Calculated properties

r2SCAN+rVV10 run on PSb2Sn4 (R-3m) finished: 5p orbital population per Sb atom (occupied states) = 3.4, centre of gravity of the occupied Sb 5p states with respect to the Fermi energy = -2.92 eV, 3p orbital population per P atom (occupied states) = 3.7, centre of gravity of the occupied P 3p states with respect to the Fermi energy = -3.37 eV
DFT-r2SCAN run on ruthenium osmium antimonide RuOsSb4 (P2/m) finished: 5p orbital population per Sb atom (occupied states) = 3.2, band center ε_5p − E_VBM of occupied Sb states = -3.28 eV
DFT-r2SCAN run on AsCuO4 (C2/c) finished: 3d orbital population per Cu atom (occupied states) = 9.0, band center ε_3d − E_VBM of occupied Cu states = -2.61 eV, 4s orbital population per As atom (occupied states) = 0.6, band center ε_4s − E_VBM of occupied As states = -8.74 eV, 4p orbital population per As atom (occupied states) = 1.2, band center ε_4p − E_VBM of occupied As states = -4.80 eV
r2SCAN+rVV10 run on barium strontium manganese telluride BaSrMnTe3 (Cmcm) finished: 5p orbital population per Ba atom (occupied states) = 6.0, band center ε_5p − E_VBM of occupied Ba states = -13.00 eV, 3d orbital population per Mn atom (occupied states) = 5.4, band center ε_3d − E_VBM of occupied Mn states = -2.81 eV, 5s orbital population per Te atom (occupied states) = 1.8, band center ε_5s − E_VBM of occupied Te states = -9.97 eV
DFT-r2SCAN run on intermetallic Sr5CaAu6 (Immm) finished: 5d orbital population per Au atom (occupied states) = 9.9, centre of gravity of the occupied Au 5d states with respect to the Fermi energy = -4.64 eV
DFT-r2SCAN run on Ti3C2N (Immm) finished: 3d orbital population per Ti atom (occupied states) = 2.6, centre of gravity of the occupied Ti 3d states with respect to the Fermi energy = -3.79 eV, 2p orbital population per C atom (occupied states) = 3.4, centre of gravity of the occupied C 2p states with respect to the Fermi energy = -3.62 eV, 2p orbital population per N atom (occupied states) = 4.2, centre of gravity of the occupied N 2p states with respect to the Fermi energy = -4.94 eV
r2SCAN+rVV10 run on C12H19N3O3 (P21) finished: 2p orbital population per N atom (occupied states) = 4.1, band center ε_2p − E_VBM of occupied N states = -5.40 eV
r2SCAN+U run on strontium cobalt rhenium oxide Sr2CoReO6 (P21/c) finished: 3d orbital population per Co atom (occupied states) = 7.2, band center ε_3d − E_VBM of occupied Co states = -4.14 eV, 5d orbital population per Re atom (occupied states) = 4.1, band center ε_5d − E_VBM of occupied Re states = -6.46 eV, 2p orbital population per O atom (occupied states) = 5.1, band center ε_2p − E_VBM of occupied O states = -4.73 eV
DFT-r2SCAN run on intermetallic Zr4CoBi (P21/m) finished: 6p orbital population per Bi atom (occupied states) = 3.7, centre of gravity of the occupied Bi 6p states with respect to the Fermi energy = -3.30 eV
r2SCAN+rVV10 run on CuPt-ordered AsIn2Sb finished: 5s orbital population per In atom (occupied states) = 1.1, centre of gravity of the occupied In 5s states with respect to the Fermi energy = -6.06 eV, 5p orbital population per In atom (occupied states) = 1.8, 5s orbital population per Sb atom (occupied states) = 1.4, centre of gravity of the occupied Sb 5s states with respect to the Fermi energy = -9.35 eV, 5p orbital population per Sb atom (occupied states) = 3.6
DFT-r2SCAN run on yttrium zirconium rhodium silicide Y3Zr3Rh9Si2 (P-62m) finished: 4d orbital population per Y atom (occupied states) = 2.0, centre of gravity of the occupied Y 4d states with respect to the Fermi energy = -2.66 eV, 4d orbital population per Zr atom (occupied states) = 2.9, centre of gravity of the occupied Zr 4d states with respect to the Fermi energy = -2.87 eV, 4d orbital population per Rh atom (occupied states) = 8.4, centre of gravity of the occupied Rh 4d states with respect to the Fermi energy = -2.89 eV
r2SCAN+U run on CrMnO24P6Ti3 (P1) finished: 3p orbital population per P atom (occupied states) = 1.0, band center ε_3p − E_VBM of occupied P states = -5.44 eV, 2p orbital population per O atom (occupied states) = 5.0, band center ε_2p − E_VBM of occupied O states = -3.19 eV
r2SCAN+rVV10 run on GeNi5Te2 (I4/mmm) finished: 5s orbital population per Te atom (occupied states) = 1.9, centre of gravity of the occupied Te 5s states with respect to the Fermi energy = -12.06 eV, 5p orbital population per Te atom (occupied states) = 4.3, centre of gravity of the occupied Te 5p states with respect to the Fermi energy = -3.91 eV
r2SCAN+U run on sodium lithium titanium chloride NaLi2TiCl6 (P1) finished: 3d orbital population per Ti atom (occupied states) = 2.4, band center ε_3d − E_VBM of occupied Ti states = -2.53 eV, 3p orbital population per Cl atom (occupied states) = 5.6, band center ε_3p − E_VBM of occupied Cl states = -2.98 eV
DFT-r2SCAN run on Ni2Rh4GaAl (P4/mmm) finished: 3d orbital population per Ni atom (occupied states) = 8.6, centre of gravity of the occupied Ni 3d states with respect to the Fermi energy = -2.44 eV, 4d orbital population per Rh atom (occupied states) = 8.4, centre of gravity of the occupied Rh 4d states with respect to the Fermi energy = -2.96 eV, 4s orbital population per Ga atom (occupied states) = 1.2, centre of gravity of the occupied Ga 4s states with respect to the Fermi energy = -7.47 eV
r2SCAN+rVV10 run on SrGa2Te2Se2 (Cccm) finished: 4s orbital population per Ga atom (occupied states) = 1.1, band center ε_4s − E_VBM of occupied Ga states = -6.61 eV, 4p orbital population per Ga atom (occupied states) = 1.8, 5s orbital population per Te atom (occupied states) = 1.7, band center ε_5s − E_VBM of occupied Te states = -10.42 eV, 5p orbital population per Te atom (occupied states) = 4.5